## 2H-WS2 (space group P63/mmc), Na on W's site
HSE results
remark: this charge state isn't settled
nearest-neighbour distance dNN of Na (neighbour: S), charge 0: 2.53 Å
Na displacement from the ideal lattice site, charge state 0: 0.04 Å
nearest-neighbour distance dNN of Na (neighbour: S), charge -1: 2.53 Å
Na displacement from the ideal lattice site, charge state -1: 0.01 Å
nearest-neighbour distance dNN of Na (neighbour: S), charge -2: 2.53 Å
Na displacement from the ideal lattice site, charge state -2: 0.04 Å

## wurtzite CdS, substitutional Na on the Cd site
HSE results
remark: this charge state isn't settled
nearest-neighbour distance dNN of Na (neighbour: S), charge +1: 2.54 Å
Na displacement from the ideal lattice site, charge state +1: 0.65 Å